DFT results

We ran r²SCAN with semicore states on an O atom (bonded to 1 In and 2 Ga at 1.86 to 2.12 Å) in a-InGaZnO₄ (low density, 4.75 g/cc) (pristine, quenched model 6) (remark: such values missed their lab check; a learned potential made the glass) and found that its ¹⁷O NMR quadrupolar coupling parameter C_Q is 5.10 MHz.